First-principles data

gaseous WO2Br2, at 10 Pa with 100 Pa N2 as the bath gas / unimolecular rate theory on ωB97M(2)//PBE0-D3(BJ) (remark: the same calculation in ωB97M-V missed its lab check on main-group rates) / log10(k_max / s⁻¹) for total one-step unimolecular decomposition at 100 °C, with k_max an upper bound: -37.2 / log10(k_max / s⁻¹) for total one-step unimolecular decomposition at 200 °C, with k_max an upper bound: -26.2 / log10(k_max / s⁻¹) for total one-step unimolecular decomposition at 300 °C, with k_max an upper bound: -19.1 / log10(k_max / s⁻¹) for total one-step unimolecular decomposition at 400 °C, with k_max an upper bound: -14.3
two-atom system of uncharged As and Ir in free space, lowest-lying state found, taken as positive with the positive pole at Ir / scalar-relativistic r2SCAN / electric dipole moment μ(r = 0.35 Å): -0.68 D / electric dipole moment μ(r = 0.4 Å): 0.71 D / electric dipole moment μ(r = 0.45 Å): -2.32 D / electric dipole moment μ(r = 0.5 Å): -4.50 D / electric dipole moment μ(r = 0.6 Å): -3.74 D / electric dipole moment μ(r = 0.7 Å): -3.04 D
Co(0001) (clean surface), reaction Mo(C6H6)2 → C12H11Mo* + H* (by C-H scission), lateral cell area 0.84 nm², under 10 Pa of gas / transition-state theory on optB88-vdW//r2SCAN+rVV10 (remark: r2SCAN+rVV10 missed its lab check on sticking probabilities; a higher saddle may lie on the way; crowded by its periodic images; the adsorbed molecule has a nearly broken bond) / Arrhenius activation energy of the surface reaction starting from the adsorbed state at 250 °C: 0.86 eV / base-10 logarithm of the unimolecular rate constant from the adsorbed state in s⁻¹ at 250 °C: 4.2
a-InGaZnO (In:Ga:Zn = 2:1:1), O atom (bonded to 1 In and 2 Ga; 3.27 Å from the defect) at an O vacancy (charge 0; the missing O was bonded to 1 Ga and 2 Zn; nearest metals Ga at 1.6 Å, Zn at 1.6 Å, Zn at 2.8 Å, Zn at 3.0 Å and Zn at 3.3 Å) / r²SCAN (remark: such values missed their lab check; a learned potential made the glass) / ¹⁷O C_Q: 5.19 MHz / η (EFG): 0.14
substitutional Re on the W site with an adjacent H adatom in freestanding single-layer 2H-WSe2 / r2SCAN+rVV10 / lowest-energy charge state for a mid-gap Fermi level: 0.00 e
reaction Ti(NH3)(Cp)* → Ti(NH2)(Cp)* + H* on N/Ti-terminated TiN(100) / optB88-vdW//rev-vdW-DF2 (remark: this method puts whole depositions too far uphill) / energy of reaction with all species adsorbed separately: -0.83 eV
bare NiSi(010), in the setting Pnma, whose b is the shortest axis, Cl atom (bonded to Mo) of intact adsorbed MoCl5, coverage 0.89 per nm² / r2SCAN on r2SCAN+rVV10 geometries (remark: the thin slab distorts; the surface is metastable, as it has a lower form; partly dissociated, with a bond stretched by over 18%; at best metastable, as a reacted form is lower) / initial-state Bader charge of Cl (no core hole): -0.50 e
Cl-terminated Si(001)-(2×1), reaction GeH2(g) + Cl* → GeH2Cl* (insertion in a surface bond) at a surface Si atom, lateral cell area of 2.36 nm² / HSE06-D3(BJ)//r2SCAN+rVV10 (remark: not checked against measurements) / surface reaction barrier from the adsorbed reactant, E_act: 0.09 eV / apparent activation energy (TS relative to the separated reactants): -0.46 eV / Ea,rev: 1.46 eV / max(Ej − Ei) over all states i and later states j of the reaction path: 0.09 eV